Computed values

At the r²SCAN level, an O atom (bonded to 2 In and 2 Ga; to 3 In and 2 Ga without the defect; 3.89 Å from the defect) at an O vacancy (charge +2; the missing O was bonded to 2 In, 1 Ga and 1 Zn; nearest metals In at 2.3 Å, Zn at 2.4 Å, In at 2.5 Å, Ga at 2.8 Å and Zn at 3.3 Å) in non-crystalline InGaZnO4 (remark: not checked against measurements; a learned potential made the glass; without the cell's charged background, about 0.2 eV higher per unit of positive charge; with the core hole its sign may differ) shows an initial-state O 1s binding-energy shift (relative to its element's mean in the defect-free film) of 0.17 eV and an initial-state O 1s binding-energy shift (relative to the same atom without the defect) of -0.28 eV.
According to r²SCAN, an O atom (bonded to 3 In and 1 Zn; 3.90 Å from the defect) at an O vacancy holding one H (charge +1; as H on metal; the missing O was bonded to 3 In and 1 Ga; nearest metals In at 2.2 Å, In at 2.2 Å, In at 2.3 Å, Ga at 2.4 Å and In at 3.1 Å) in amorphous In-Ga-Zn oxide (In:Ga:Zn = 4:1:1) (remark: not checked against measurements; a learned potential made the glass; without the cell's charged background, about 0.2 eV higher per unit of positive charge; with the core hole its sign may differ) has an initial-state O 1s binding-energy shift (relative to its element's mean in the defect-free film) of 0.03 eV and an initial-state O 1s binding-energy shift (relative to the same atom without the defect) of 0.09 eV.
According to r²SCAN, an O atom (bonded to 1 In, 1 Ga and 2 Zn; 3.15 Å from the defect) at interstitial H (charge +1; as a hydroxyl; nearest metals Ga at 2.3 Å, Zn at 2.5 Å, Zn at 2.9 Å, In at 3.0 Å and In at 3.1 Å) in amorphous In-Ga-Zn-O (In:Ga:Zn = 2:2:1) (remark: not checked against measurements; a learned potential made the glass; without the cell's charged background, about 0.2 eV higher per unit of positive charge; with the core hole its sign may differ) has an initial-state O 1s binding-energy shift (relative to its element's mean in the defect-free film) of 0.23 eV and an initial-state O 1s binding-energy shift (relative to the same atom without the defect) of -0.20 eV.
At the r²SCAN level, an O atom (bonded to 3 Ga; 3.48 Å from the defect) at interstitial H (charge -1; as H on metal; nearest metals Ga at 1.7 Å, Zn at 1.7 Å, Ga at 2.5 Å, Zn at 2.7 Å and Ga at 3.0 Å) in amorphous In-Ga-Zn-O (In:Ga:Zn = 1:2:1) (remark: not checked against measurements; a learned potential made the glass; usually not the lowest form at this charge; includes a lasting rearrangement of the glass; without the cell's charged background, about 0.2 eV higher per unit of positive charge; with the core hole its sign may differ) shows an initial-state O 1s binding-energy shift (relative to its element's mean in the defect-free film) of -0.06 eV and an initial-state O 1s binding-energy shift (relative to the same atom without the defect) of 0.07 eV.